Computed values

GGA-PBEsol run on La₂NiMnS₆ [Fm3̄m] finished: formation energy = -1.22 eV/atom
r²SCAN run on WTeO6 [P4mm] (remark: doubtful: it includes the strain energy of another functional's geometry) finished: formation energy = -1.57 eV/atom
PET-OMAD-S (machine-learned potential) run on rock-salt LaN [Fm-3m] finished: formation energy = -1.15 eV/atom; vs measured: formation enthalpy = -301.7 kJ/mol, or -1.5633 eV/atom (298 K)
PBE+U run on AgMnAlF6 [P42nm] finished: formation energy = -2.96 eV/atom
SevenNet-l3i5 (machine-learned potential) run on Pd₃Bi₂O₂ [R3̄m] finished: formation energy = -0.24 eV/atom
SevenNet-l3i5 (machine-learned potential) run on Ta₂NbP₃ [P6̄2m] finished: formation energy = -0.98 eV/atom
PBE+U run on K2Ni2Ge2O7 [P-31m] finished: formation energy = -1.85 eV/atom
r2SCAN+rVV10 run on ZrTi₂NbO₈ [P1̄] (remark: doubtful: it includes the strain energy of another functional's geometry) finished: formation energy = -3.29 eV/atom